Formula & System & Theory & Remark & Shortest distance from the molecule's Ru to an inhibitor's H [Å] & Height of the precursor's Ru above the undisturbed layer's top heavy atom [Å] & Net Bader charge of the adsorbed molecule [e] \\
\hline
amorphous SiO2 surface with an OH density of 4.1 nm⁻² & bis(ethylcyclopentadienyl)ruthenium adsorbed on a full inhibitor layer of methanesulfonic acid (bound by MeSO3H + OH* → CH3SO3* + H2O; 3.4 per nm²), 1.45 nm² surface unit cell & r²SCAN+rVV10 & one patch of a glass that a learned potential made; the slab has a lower form & 3.11 & 1.3 & 0.03 \\
amorphous InGaZnO4 surface with an OH density of 6.9 nm⁻² & bis(ethylcyclopentadienyl)ruthenium adsorbed on a full inhibitor layer of (dimethylamino)trimethylsilane (bound by SiMe3(NMe2) + H* → SiC3H9* + C2H7N; 3.4 per nm²), 1.16 nm² surface unit cell & r²SCAN+rVV10 & crowded by its periodic images; one patch of a glass that a learned potential made; the slab has a lower form & 3.16 & 3.4 & 0.01 \\
pristine Cu(111) & bis(ethylcyclopentadienyl)ruthenium adsorbed on a full inhibitor layer of pyridine (bound by pyridine → C5H4N* + ½ H2; 4.7 per nm²), less one molecule per cell,, 1.48 nm² surface unit cell & r²SCAN+rVV10 & - & 3.03 & 2.7 & -0.01 \\
bare (100) face of TiN & bis(cyclopentadienyl)ruthenium adsorbed on a full inhibitor layer of acetylacetone (enol) (bound by Hacac → C5H7O2* + ½ H2; 3.4 per nm²), less one molecule per cell,, 1.78 nm² surface unit cell & r²SCAN+rVV10 & - & 2.97 & 2.9 & 0.01 \\